| Crystal | Space group | experimental value | Method | Formation energy [eV per atom] |
|---|---|---|---|---|
| rhombohedral GeTe | #166 | GeTe (R3m): formation enthalpy -33.5 kJ/mol | r²SCAN+D4 | -0.06 |